Computed values

With r2SCAN+rVV10, we obtain for a surface Si atom (bonded to 4 Ni and Si, and to Pt of the adsorbate; 0.1 Å below the adsorbate-free surface's top heavy atom) beside reacted Pt(MeCp)Me3 (split into C2H6Pt (on Ni and Si), C6H7 (on Ni and Si) and CH3 (on Si)) on bare NiSi(010), in the setting Pnma, whose b is the shortest axis (coverage 0.89 per nm²) (remark: the thin slab distorts; the surface is metastable, as it has a lower form; other products may be lower) a minimum Si–Ni bond length of 2.34 angstrom, a longest Si–Ni bond length of 2.38 angstrom, a d(Si–Si) of 2.47 angstrom and a surface–adsorbate Si–Pt bond length of 2.30 angstrom.